DFT results

Within DD-PBE0, amorphous indium zinc oxide (In:Zn = 5:1 in atomic ratio) with interstitial oxygen (at a site where it rests at charge 0 as a peroxide ion, with O bonded to Zn at 1.98 Å, Zn at 2.05 Å, In at 2.22 Å, and O bonded to Zn at 2.01 Å, In at 2.42 Å, In at 2.44 Å) (remark: a learned potential made the glass; not checked against measurements, and a related check on crystals missed; a single hole may be bound too weakly; one site in one model) is found to have a (-/0) defect level below the bottom of the conduction band of 0.15 eV and a (-/0) defect level above the top of the valence band of 2.39 eV. the O-site N dopant in low-density a-InGaZnO4 (5.24 g/cc) (at the oxygen site bound to gallium at 1.81 and 1.85 Å and to zinc at 2.01 Å before defect formation) was studied in HISS (remark: a learned potential made the glass; not checked against measurements, and a related check on crystals missed; one site in one model; may include the glass's own relaxation; includes a lasting rearrangement of the glass), where its (-/+) defect level below the bottom of the conduction band equals 1.31 eV and its (-/+) defect level above the top of the valence band equals 2.07 eV. self-trapped holes (a peroxide at charge +2) in amorphous In-Ga-Zn oxide (In:Ga:Zn = 1:1:2) (on atoms within a few Å of an O site at the top of the valence band, originally bonded to Zn at 1.82 Å, Zn at 1.91 Å, In at 2.14 Å) was studied in r²SCAN (remark: a learned potential made the glass; not checked against measurements, and a related check on crystals missed; one site in one model; the holes would rather be in the valence band), where its (0/2+) defect level below the bottom of the conduction band equals 1.58 eV and its (0/2+) defect level above the top of the valence band equals -0.25 eV. Cl-doped amorphous In-Zn-O (one Cl_O, In:Zn = 1:2) (O site, originally CN = 4 with r(Zn–O) = 1.95, 2.03 Å and r(In–O) = 2.12, 2.51 Å) was studied in r²SCAN (remark: a learned potential made the glass; not checked against measurements; one site in one model; in a larger cell the conduction band may take its electrons; includes a lasting rearrangement of the glass), where its (-/+) defect level below the bottom of the conduction band equals -1.09 eV. amorphous indium zinc oxide (In:Zn = 1:3 in atomic ratio) with interstitial oxygen (at a site where it rests at charge 0 as a peroxide ion, with O bonded to Zn at 1.94 Å, Zn at 2.08 Å, Zn at 2.15 Å, and O bonded to Zn at 1.99 Å, Zn at 2.14 Å, Zn at 2.29 Å) was studied in r²SCAN (remark: a learned potential made the glass; not checked against measurements, and a related check on crystals missed; a single hole may be bound too weakly; one site in one model; includes a lasting rearrangement of the glass; a lower form of another sort isn't counted), where its (-/0) defect level below the bottom of the conduction band equals 0.07 eV, its (2-/-) defect level below the bottom of the conduction band equals 0.69 eV, its (-/0) defect level above the top of the valence band equals 0.88 eV and its (2-/-) defect level above the top of the valence band equals 0.26 eV. an interstitial O2 molecule in a-InGaZnO of composition In:Ga:Zn = 3:2:1 (at a site next to a void, relaxing in charge state 0 to triplet O2 with one O–In bond of 2.63 Å and the other O not bonded to any metal) was studied in DD-PBE0 (remark: a learned potential made the glass; not checked against measurements, and a related check on crystals missed; one site in one model), where its (2-/0) defect level below the bottom of the conduction band equals 0.95 eV, its (-/0) defect level below the bottom of the conduction band equals 1.39 eV and its (2-/-) defect level below the bottom of the conduction band equals 0.51 eV. Cl on O's site in amorphous In-Ga oxide (In:Ga = 1:1) (at an O site originally bonded to Ga at 1.88 Å, Ga at 1.90 Å, In at 2.18 Å) was studied in r²SCAN (remark: a learned potential made the glass; not checked against measurements; one site in one model; may include the glass's own relaxation), where its (-/+) defect level below the bottom of the conduction band equals -1.00 eV. Within DD-PBE0, F-doped amorphous In-Zn-O (one F_O, In:Zn = 1:5) (O site, d(O–Zn) = 1.95, 1.96, 1.96, 2.01 Å in the pristine structure) (remark: a learned potential made the glass; not checked against measurements; one site in one model; includes a lasting rearrangement of the glass) is found to have a (-/+) defect level below the bottom of the conduction band of -1.05 eV. Within HSE06 (relaxed in HSE06), a-InGaZnO (In:Ga:Zn = 1:2:1) with one O atom replaced by N (mean across sites) (remark: a learned potential made the glass; not checked against measurements, and a related check on crystals missed) is found to have a (0/+) defect level below the bottom of the conduction band of 1.03 eV, a (-/0) defect level below the bottom of the conduction band of 0.99 eV, a (-/+) defect level above the top of the valence band of 1.78 eV, a (0/+) defect level above the top of the valence band of 1.74 eV and a (-/0) defect level above the top of the valence band of 1.79 eV. Within HSE06 (relaxed in HSE06), amorphous indium gallium oxide (In:Ga = 1:5 in atomic ratio) with interstitial hydrogen (number of atoms: 180, sample index: 8) (remark: a learned potential made the glass; not checked against measurements; the RPA puts such levels lower in energy) is found to have a thermodynamic transition level (+1/-1) below E_C (most favorable site per charge state, only hydride configurations at q = -1) of -0.45 eV and an energy separation E_C − E_T for the +1/-1 transition between the lowest-energy sites of the two charge states of -0.11 eV. Within HSE06 (relaxed in HSE06), interstitial H in amorphous In-Ga-Zn-O with an In:Ga:Zn atomic ratio of 5:1:6 (sample-averaged) (remark: a learned potential made the glass; not checked against measurements; the RPA puts such levels lower in energy) is found to have a thermodynamic transition level (+1/-1) below E_C (most favorable site per charge state, only hydride configurations at q = -1) of -0.96 eV. Within HSE06 (relaxed in HSE06), a-InGaZnO (In:Ga:Zn = 5:1:3) with one O atom replaced by N (O site, original bond lengths 1.88 Å (Ga) and 2.16, 2.18, 2.23 Å (In)) (remark: a learned potential made the glass; not checked against measurements, and a related check on crystals missed; the RPA puts such levels lower in energy; one site in one model) is found to have a (-/+) defect level below the bottom of the conduction band of 0.49 eV. Within HSE06 (relaxed in HSE06), N on O's site in amorphous In-Ga-Zn oxide (In:Ga:Zn = 2:1:3) (at an O site originally bonded to In at 2.19 Å, In at 2.22 Å, In at 2.23 Å, In at 2.25 Å) (remark: a learned potential made the glass; not checked against measurements, and a related check on crystals missed; the RPA puts such levels lower in energy; one site in one model) is found to have a (-/+) defect level below the bottom of the conduction band of 0.79 eV. Within r²SCAN, interstitial O in amorphous In-Ga-Zn oxide (In:Ga:Zn = 1:4:1) (at a site where it rests at charge 0 as a peroxide ion, with O bonded to Ga at 1.85 Å, and O bonded to Ga at 1.87 Å, Ga at 2.26 Å) (remark: a learned potential made the glass; not checked against measurements, and a related check on crystals missed; a single hole may be bound too weakly; one site in one model; includes a lasting rearrangement of the glass; a lower form of another sort isn't counted) is found to have a (-/0) defect level below the bottom of the conduction band of 0.86 eV, a (2-/-) defect level below the bottom of the conduction band of 1.61 eV, a (-/0) defect level above the top of the valence band of 0.82 eV and a (2-/-) defect level above the top of the valence band of 0.07 eV. a-InGaZnO (In:Ga:Zn = 1:1:4) with one O atom replaced by N (O site, originally CN = 4 with r(Zn–O) = 1.97, 1.97 Å and r(In–O) = 2.08, 2.48 Å) was studied in HSE06 (relaxed in HSE06) (remark: a learned potential made the glass; not checked against measurements, and a related check on crystals missed; one site in one model), where its (0/+) defect level below the bottom of the conduction band equals 0.55 eV, its (-/0) defect level below the bottom of the conduction band equals 0.88 eV, its (-/+) defect level above the top of the valence band equals 1.71 eV, its (0/+) defect level above the top of the valence band equals 1.88 eV and its (-/0) defect level above the top of the valence band equals 1.54 eV. C on B's site in free-standing monolayer h-BN was studied in rev-vdW-DF2 (remark: the electrons may not be bound; the conduction band edge is a weakly bound state; such values missed their lab check), where its (-/0) defect level below the bottom of the conduction band equals -0.32 eV. Within DD-PBE0, N-doped amorphous Ga-Zn-O (one N_O, Ga:Zn = 5:1) (O site, originally CN = 4 with r(Ga–O) = 1.90, 1.92 Å and r(Zn–O) = 2.01, 2.12 Å) (remark: a learned potential made the glass; not checked against measurements, and a related check on crystals missed; a single hole may be bound too weakly; one site in one model) is found to have a (0/+) defect level below the bottom of the conduction band of 1.90 eV, a (-/0) defect level below the bottom of the conduction band of 2.31 eV, a (0/+) defect level above the top of the valence band of 2.79 eV and a (-/0) defect level above the top of the valence band of 2.38 eV. Within DD-PBE0, interstitial O2 in amorphous In-Zn-O (In:Zn = 2:1) (at a site beside a void where it rests at charge 0 as a triplet O2 molecule, with O bonded to Zn at 2.33 Å, and O bonded to Zn at 2.35 Å) (remark: a learned potential made the glass; not checked against measurements, and a related check on crystals missed; one site in one model; includes a lasting rearrangement of the glass) is found to have a (2-/0) defect level below the bottom of the conduction band of 1.00 eV, a (-/0) defect level below the bottom of the conduction band of 1.15 eV and a (2-/-) defect level below the bottom of the conduction band of 0.86 eV. Within HSE06 (relaxed in HSE06), interstitial O in amorphous In-Ga-Zn-O with an In:Ga:Zn atomic ratio of 4:1:1 (at a site where it rests at charge 0 as a peroxide ion, with O bonded to Zn at 2.08 Å, In at 2.16 Å, and O bonded to In at 2.18 Å, In at 2.31 Å, Zn at 2.36 Å) (remark: a learned potential made the glass; not checked against measurements, and a related check on crystals missed; one site in one model) is found to have a (-/0) defect level below the bottom of the conduction band of 0.08 eV, a (2-/-) defect level below the bottom of the conduction band of 0.95 eV, a (2-/0) defect level above the top of the valence band of 1.75 eV, a (-/0) defect level above the top of the valence band of 2.19 eV and a (2-/-) defect level above the top of the valence band of 1.32 eV. Within HSE, amorphous gallium zinc oxide (Ga:Zn = 1:5 in atomic ratio) with interstitial oxygen (peroxo species when q = 0, r(O–Zn) = 2.01, 2.05, 2.08 Å and, for the partner atom, r(O′–Zn) = 2.00, 2.14 Å) (remark: a learned potential made the glass; not checked against measurements, and a related check on crystals missed; a single hole may be bound too weakly; one site in one model; includes a lasting rearrangement of the glass; a lower form of another sort isn't counted) is found to have a (2-/-) defect level below the bottom of the conduction band of 1.78 eV and a (2-/-) defect level above the top of the valence band of 0.79 eV. Within HSE, N-doped amorphous In-Ga-O (one N_O, In:Ga = 1:2) (3-site average, replaced O surrounded by 1 In and 2 Ga) (remark: a learned potential made the glass; not checked against measurements, and a related check on crystals missed; a single hole may be bound too weakly) is found to have a (0/+) defect level below the bottom of the conduction band of 1.06 eV, a (-/0) defect level below the bottom of the conduction band of 0.79 eV, a (0/+) defect level above the top of the valence band of 1.81 eV and a (-/0) defect level above the top of the valence band of 2.07 eV. the +2 charge state of a peroxide created by self-trapping of holes in a-Ga-Zn-O (Ga-to-Zn ratio of 1 to 1) (on atoms within a few Å of an O site at the VBM, initial O–Zn bond lengths 1.89, 1.90 and 1.91 Å) was studied in HSE06 (relaxed in HSE06) (remark: a learned potential made the glass; not checked against measurements, and a related check on crystals missed; one site in one model), where its (0/2+) defect level below the bottom of the conduction band equals 2.43 eV and its (0/2+) defect level above the top of the valence band equals 0.44 eV. a-InGaZnO (In:Ga:Zn = 2:1:2) with one O atom replaced by F (oxygen position formerly bound to one gallium (1.90 Å) and two indium atoms (2.04, 2.11 Å)) was studied in HSE06 (relaxed in HSE06) (remark: a learned potential made the glass; not checked against measurements; one site in one model), where its (-/+) defect level below the bottom of the conduction band equals -0.73 eV. interstitial H in amorphous In-Ga-Zn oxide (In:Ga:Zn = 10:1:1) (177-atom sample no. 2) was studied in HSE (remark: a learned potential made the glass; not checked against measurements; the RPA puts such levels lower in energy), where its thermodynamic transition level (+1/-1) below E_C (most favorable site per charge state, only hydride configurations at q = -1) equals -1.27 eV and its energy separation E_C − E_T for the +1/-1 transition between the lowest-energy sites of the two charge states equals -1.27 eV. N on O's site in amorphous In-Ga oxide (In:Ga = 3:1) (at an O site originally bonded to In at 2.06 Å, In at 2.07 Å, In at 2.10 Å) was studied in HSE (remark: a learned potential made the glass; not checked against measurements, and a related check on crystals missed; a single hole may be bound too weakly; one site in one model), where its (0/+) defect level below the bottom of the conduction band equals 0.40 eV, its (-/0) defect level below the bottom of the conduction band equals -0.29 eV, its (0/+) defect level above the top of the valence band equals 1.85 eV and its (-/0) defect level above the top of the valence band equals 2.54 eV. interstitial O in amorphous In-Ga-Zn oxide (In:Ga:Zn = 1:3:6) (at a site where it rests at charge 0 as a peroxide ion, with O bonded to Ga at 1.94 Å, Ga at 1.97 Å, Zn at 2.35 Å, and O bonded to Zn at 2.06 Å, Zn at 2.32 Å, Zn at 2.49 Å) was studied in HSE (remark: a learned potential made the glass; not checked against measurements, and a related check on crystals missed; the RPA puts such levels lower in energy; one site in one model), where its (2-/0) defect level below the bottom of the conduction band equals 1.42 eV. F on O's site in amorphous Ga2O3 (at an O site originally bonded to Ga at 1.85 Å, Ga at 1.85 Å, Ga at 1.96 Å) was studied in HSE (remark: a learned potential made the glass; not checked against measurements; one site in one model; the ion has left its site, so it's more like an interstitial near a neutral vacancy), where its (-/+) defect level below the bottom of the conduction band equals 0.08 eV. Within HISS, oxygen vacancy in amorphous indium–gallium–zinc oxide (In:Ga:Zn atomic ratio 4:2:3) (number of atoms: 168, sample index: 4) (remark: a learned potential made the glass; not checked against measurements) is found to have an energy separation E_C − E_T for the +2/0 transition between the lowest-energy sites of the two charge states of 0.01 eV. Within HISS, interstitial O in amorphous In-Ga-Zn oxide (In:Ga:Zn = 2:3:1) (at a site where it rests at charge 0 as a peroxide ion, with O bonded to Ga at 1.94 Å, In at 2.25 Å, Ga at 2.29 Å, and O bonded to In at 2.21 Å, In at 2.35 Å) (remark: a learned potential made the glass; not checked against measurements, and a related check on crystals missed; a single hole may be bound too weakly; one site in one model; a lower form of another sort isn't counted) is found to have a (-/0) defect level below the bottom of the conduction band of 0.82 eV, a (2-/-) defect level below the bottom of the conduction band of 2.01 eV, a (-/0) defect level above the top of the valence band of 2.65 eV and a (2-/-) defect level above the top of the valence band of 1.46 eV. Within HISS, interstitial H in amorphous In-Ga-Zn oxide (In:Ga:Zn = 2:1:1) (171-atom sample no. 6) (remark: a learned potential made the glass; not checked against measurements) is found to have a thermodynamic transition level (+1/-1) below E_C (most favorable site per charge state, only hydride configurations at q = -1) of -0.81 eV and an energy separation E_C − E_T for the +1/-1 transition between the lowest-energy sites of the two charge states of -0.80 eV.